the reactant complex of the gas-phase protolysis W(CH3O)Br4 + CH3OH → W(CH3O)2Br3 + HBr, doublet / PBE0-D3(BJ)//ωB97X-D3(BJ) (remark: not checked against measurements; strong spin-orbit coupling is left out) / H − H(separated reactants) at 298 K: -85.3 kJ mol⁻¹
HBr attack on a GeH2(OH)-SeGeH3 cluster representing GeSe with Ge–Se bond rupture in aqueous medium, 3 additional explicit water molecules, 1 M preassociated etchant, direct pathway without adduct formation / ωB97M-V/SMD//B3LYP-D4 (remark: this method missed its lab check; the vibrations don't confirm a saddle) / ΔG‡ component at 25 °C from the electronic energy in vacuum: -42.1 kJ mol⁻¹ / continuum solvation term of the activation Gibbs energy ΔG‡ at 25 °C: 50.2 kJ mol⁻¹ / ZPE contribution to ΔG‡ at 25 °C: 6.1 kJ mol⁻¹ / thermal enthalpy contribution to ΔG‡ at 25 °C: 1.8 kJ mol⁻¹ / contribution of the entropy of activation to ΔG‡ at 25 °C (−TΔS‡): 51.1 kJ mol⁻¹
wurtzite AlN (P63mc), Zr on Al's site next to interstitial N, charge -1, spin 1/2, about C1 symmetry, nucleus: Al with 5 N at 1.93 to 2.01 Å, 3.76 Å from the atom with the most spin / r2SCAN on HSE06 geometries (remark: this charge is never the stable one) / quadrupole coupling constant CQ(²⁷Al): 1.96 MHz / integrated spin magnetization in the atom's Voronoi volume: 0.017 electrons
hexagonal lanthanum(III) oxide, Y-on-La substitution complexed with an O self-interstitial, charge state -2, at the O site coordinated by 4 La at 2.37–2.45 Å / r2SCAN / atoms-in-molecules (AIM) charge of one lanthanum atom 3.1 Å from the defect's center: 2.07 e / atoms-in-molecules (AIM) charge of one oxygen atom 3.3 Å from the defect's center: -1.36 e / atoms-in-molecules (AIM) charge of one oxygen atom 3.4 Å from the defect's center: -1.41 e / atoms-in-molecules (AIM) charge of one lanthanum atom 3.8 Å from the defect's center: 2.08 e / atoms-in-molecules (AIM) charge of one lanthanum atom 4.2 Å from the defect's center: 2.06 e / atoms-in-molecules (AIM) charge of one lanthanum atom 4.3 Å from the defect's center: 2.08 e